DFT (PBEsol) predicts that NiPt₂TiZr₂Ge₃ (Imm2) has an orientationally averaged effective hole mass (harmonic average) of 0.533 m₀, a shear modulus (VRH average) of 69.42 GPa, a VRH-averaged elastic modulus E of 181.4 GPa, a frequency of the highest optical mode at Γ in the computed cell of 284.4 cm^-1, a ΔE_mix vs. Imm2 Ti₃Pt₂NiGe₃ and Imm2 Zr₃Pt₂NiGe₃ of 13.49 meV/atom and a Poisson's ratio ν_H in the Hill approximation of 0.307.
r²SCAN+D3(BJ) predicts that Nb substituting for W in SrWGaO5 (C2/c) (1 in 4) has a density of states within about 0.4 eV of the Fermi energy of 0.277 states/eV per atom.
rev-vdW-DF2 gives the (110) surface of LaPt (Fm-3m) (8.4 Å film) a work function Φ of 3.59 eV.
r2SCAN meta-GGA predicts that the Cd_Mg defect (next to 4 Pt and 4 Rh) in Pt₂RhMg₃ (P3̄m1) (1 of 24 replaced) has a lattice constant a of 4.411 Å, a length of lattice vector c of 10.80 Å, a ⟨d_NN⟩ (dopant site, 8-fold coordination) of 2.742 Å and an atomic volume change ΔΩ/Ω_0 of 0.522 %.
SOGGA predicts that Ni₂Y₇Se₂ (Imm2) (remark: doubtful: it includes the strain energy of another functional's geometry) has a heat of formation of -0.80 eV/atom.
HSE06 hybrid DFT gives a (101̄0) slab of CuRh₃Ti₂ (thickness ≈ 7 Å, indexed as {211} in the underlying cubic cell) a computed band gap of 0.00 eV.
DFT (PBEsol) gives the Ru_Fe defect in D019 GaFe₃ (1 of 18 replaced) a substitutional energy of 0.31 eV.
HISS predicts that the (110) surface of rutile MgF2 (P42/mnm) (16.4 Å film) has an ionisation energy of 11.40 eV.
r2SCAN meta-GGA gives the (11-20) surface of V4SnC2Se (P-6m2) (4.6 Å film) a density of states within about 0.2 eV of the Fermi energy of 0.586 states/eV per atom.
sX-LDA gives a nanosheet of Pt₂ZrS₂Se₄ (Cm) (thickness of 4 layers) a computed band gap of 0.92 eV.
rev-vdW-DF2 gives the (010) surface of Si2GeN4 (P21/m) (7.4 Å film) a computed band gap of 1.02 eV.
PBEsol+DMFT gives Ti4CN3 (Cmmm) a max. long-lived d moment (PM state) of 0.069 μ_B and a maximum short-time (τ = 0) d-shell moment of 1.447 μ_B.
WC predicts that Ga₆NiCo₅(010) (Cmmm) (12.0 Å thick film) has a work function Φ of 4.73 eV.
revM06 gives the V_I (q = 0) defect in ZrCs₂Br₅I (I4mm) (36-atom host supercell) a computed largest eigenvalue gap in the neighborhood of the Fermi level of 3.189 eV, a M_tot per cell of 1 μ_B and a maximum local spin moment of 0.719 μ_B.
HSE06 hybrid DFT predicts that the Mo_Rh defect in RhNb₃ (Pm3̄n) (1 of 8 replaced) (remark: doubtful) has a substitutional energy of 1.44 eV.
HSE06 hybrid DFT predicts that the (001) surface of V2TiO5 (Cmcm) (9.7 Å film) has a conduction band minimum below the vacuum level of 2.92 eV.